{"compound": "aluminum nitride AlN", "system": "N vacancy complexed with Ca incorporated on the Al sublattice, charge +1, spin 1/2, about Cs symmetry, nucleus: N with 4 Al at 1.85 to 1.91 Å, 1.85 Å from the atom with the most spin, mean of 2 alike", "method": "HSE06", "¹⁴N isotropic hyperfine coupling constant [MHz]": 8.01, "dipolar hyperfine coupling T of ¹⁴N (A∥ = A_iso + 2T) [MHz]": 1.89, "e²Qq/h (¹⁴N) [MHz]": 0.43, "asymmetry parameter of the electric-field-gradient (EFG) tensor": 0.43, "N↑ − N↓ in the atom's Voronoi cell [electrons]": 0.036, "integrated s spin density inside the atomic PAW sphere [electrons]": 0.003}
{"compound": "h-BN", "system": "B-on-N antisite defect complexed with Al incorporated on the B sublattice, at the measured lattice, charge -1, spin 1/2, about Cs symmetry, nucleus: N with 3 B at 1.46 to 1.59 Å and 1 Al at 2.05 Å, 2.86 Å from the atom with the most spin", "method": "PBEsol on HSE06 geometries", "¹⁴N isotropic hyperfine coupling constant [MHz]": 2.47, "dipolar hyperfine coupling T of ¹⁴N (A∥ = A_iso + 2T) [MHz]": 0.37, "e²Qq/h (¹⁴N) [MHz]": -0.42, "N↑ − N↓ in the atom's Voronoi cell [electrons]": 0.005}